crystal & case & functional & remark & energy of the transition state relative to the gas-phase reactant [eV] \\
\hline
the reaction BH3* → BH2* + H* on Mo(110) precovered with 7.1 F per nm² & 1.12 nm² cell & rev-vdW-DF2 & this method missed its lab check on clean surfaces' barriers; the layer rearranges into a higher form than its reference, and a lower one may exist; any barrier to entering the layer is left out & -2.04 \\
the reaction RuO3* → RuO2* + O* on Ru(0001) precovered with 9.8 O per nm² & 1.02 nm² cell & optB88-vdW//rev-vdW-DF2 & the same calculation in rev-vdW-DF2 missed its lab check on clean surfaces' barriers; any barrier to entering the layer is left out & -2.78 \\